Q: What does HISS give for V_O near the a-HfO2/1L-WSe2 interface (within a-HfO2, 5.0 Å beyond interface 2, first shell of 3 Hf) (remark: one site in one model; one charge is only metastable; the same calculation in HSE06 missed its lab check)?
A: The transition level above valence band of monolayer WSe2 (+1/0) is 1.83 eV.